Computed values

compound & symmetry & system & functional & remark & energy relative to the unstrained cell [meV/atom] \\
\hline
GeSi$_{9}$ & R3m, No. 160 & -3% biaxial strain in the (0001) plane & DFT-LDA & doubtful & 26.14 \\